Computed values

gaseous Ti(NMe2)2, name: bis(dimethylamido)titanium | B2GP-PLYP-D3(BJ)//ωB97X-D3(BJ) (remark: not checked against measurements) | vertical ionization energy 5.73 eV | adiabatic ionization energy 5.66 eV | vertical electron affinity 0.09 eV
bixbyite In2O3, Co_{In}, charge 0, spin 2, on the In site with 6 O at a mean 2.18 Å, about S6 symmetry, nucleus: In with 6 O at 2.13 to 2.24 Å, 3.81 Å from the atom with the most spin, mean of 6 alike | DD-PBE0 on HSE06 geometries (remark: the sign means little, as η is near 1) | quadrupole coupling eQVzz/h of ¹¹⁵In 115 MHz
MgO, N_{O}, charge +2, spin 1/2, about C2v symmetry, nucleus: N with 1 O at 1.46 Å and 4 Mg at 1.98 to 2.33 Å, part of the defect and with the most spin | HSE (remark: this charge is never the stable one) | isotropic ¹⁴N hyperfine coupling a 22.7 MHz | axial ¹⁴N hyperfine coupling b (A∥ = a + 2b) 37.9 MHz | quadrupole coupling eQVzz/h of ¹⁴N -8.84 MHz | field-gradient asymmetry η 0.48 | net spin on the atom (in its Voronoi cell) 0.725 electrons | net s spin on the atom (in its PAW sphere) 0.018 electrons
ordered Sc0.125Al0.875N [Cm, monoclinic], Cl_{i}, alloy with an ordered atomic arrangement | HSE (remark: a lower state may be missing; not converged with the cell's size; a charge may not be stable; the host's gap may be too narrow; the guest may have taken a host atom's site; this method missed its lab check) | transition level above valence band (+2/+1) 2.15 eV | transition level below conduction band (+2/+1) 3.23 eV
interstitial O2 in a-InGaZnO with In:Ga:Zn = 2:1:2, void-edge site that at charge 0 holds end-on triplet O2, distal O not bonded to a metal, proximal O 2.32 Å from Zn, EF at the conduction band bottom, measured against gas-phase O2 | HISS (remark: a learned potential made the glass; not checked against measurements, and a related check on crystals missed; without dispersion; one site in one model; includes a lasting rearrangement of the glass) | formation energy (charge -1) 0.30 eV
one Rh atom on a free-standing 1H-MoS2 sheet with an O impurity on one S site of the upper surface, adsorption from the upper side, 81 sheet atoms per supercell | r2SCAN+rVV10 | highest filled level relative to the vacuum (on the atom's side) -5.23 eV | lowest empty level relative to the vacuum (on the atom's side) -4.57 eV
pristine (010) facet of Pnma NiSi (smallest lattice constant b), surface Si atom (bonded to 4 Ni and Si, and to Ta of the adsorbate; level with the adsorbate-free surface's top heavy atom) beside reacted TaCl5 (split into Cl3Ta (on Ni and Si) and 2 × Cl (on Si)), surface coverage 0.89 nm⁻² | PBEsol ΔSCF on r2SCAN+rVV10 geometries (remark: its lab check passed, but had no case like this; the thin slab distorts; the surface is metastable, as it has a lower form; other products may be lower) | core-level Si 2p3/2 binding energy (from the Fermi level, calibrated to one measured line) 99.45 eV | core-level Si 2p3/2 binding-energy shift (relative to the substrate's own line) -0.31 eV
amorphous indium gallium zinc oxide with an atomic ratio of In:Ga:Zn = 2:2:1, O atom (bonded to 1 In and 2 Ga; 2.51 Å from the defect) at interstitial H (charge -1; as H on metal; nearest metals In at 1.8 Å, Ga at 2.7 Å, In at 2.9 Å, Ga at 3.3 Å and Ga at 3.7 Å) | LAK on r2SCAN geometries (remark: such values missed their lab check; a learned potential made the glass; usually not the lowest form at this charge; includes a lasting rearrangement of the glass) | quadrupole coupling C_Q of ¹⁷O 4.71 MHz